Calculations on ordered Sc0.5In0.125Al0.125Ga0.25N (space group P2/m) with GGA-PBEsol (remark: doubtful: the cell and its end members may not have kept one structure) yield a ΔE_mix vs. P2/m Sc4InAl3N8 and P2/m Sc4InGa3N8 of 1.976 meV atom⁻¹.